DFT results

At the PBEsol (partly with r2SCAN force constants) + T-matrix and Boltzmann transport level, a Ba-on-C substitution in 3C-SiC (1E20 defects/cc, defect charge +4, free-carrier scattering off) (remark: the same calculation in r2SCAN missed its lab check on dopants that give free carriers; the defect's scattering is probably a little low; from a small supercell, whose images affect the defect strongly) shows a lattice thermal conductivity at 300 K (free paths limited by boundaries to 20 nm) of 25.4 W/(m K), a lattice thermal conductivity at 300 K (free paths limited by boundaries to 100 nm) of 52.6 W/(m K) and a lattice thermal conductivity at 300 K (free paths limited by boundaries to 1000 nm) of 87.2 W/(m K).